ordered Ga0.5Al0.5N [P3m1, #156] was studied in SevenNet-0 (machine-learned potential), where its V/N equals 11.2 Å³/atom.

PdNiGeSi [Pm, #6] ([100] axis strained uniaxially by +0.8%) was studied in GGA-PBEsol, where its mean density of states in a window of roughly ±0.2 eV centred on E_F equals 0.299 states/eV per atom.